HSE06 run on Be4La2YScO10 [P1] finished: theoretical band gap = 6.05 eV
PBEsol run on NbVCo3Cu3 [P-4m2, #115] finished: density of states within about 0.2 eV of the Fermi level = 1.032 states/eV per atom, spin polarisation near the Fermi level = 30.70 %, largest spin moment on one atom = 0.821 μB
PBE run on Li2TaVO6 [C2/m, #12] finished: theoretical band gap = 1.73 eV
PBEsol run on Sr2RuNbO6 [C2/m, #12] finished: volume = 12.4 Å³ per atom
PBEsol run on Co2NiAgAl4 [Pmmm], -0.5% uniaxial strain along [100] finished: volume = 12.5 Å³ per atom
PBEsol run on marcasite-type OsP2 [Pnnm], +1% uniaxial strain along [100] finished: lowest optical phonon at the zone centre (negative if imaginary) = 153.9 cm⁻¹
HSE06@PBE run on AlGe2TaO6 [P4/mmm], at 5 GPa finished: theoretical smallest direct gap = 2.364 eV
r2SCAN run on Ca2TiSnO6 [P4/mmm, #123], lattice fixed to that of Pb2TiSnO6 (remark: doubtful) finished: hole mass (harmonic mean over directions) = 1.226 m_e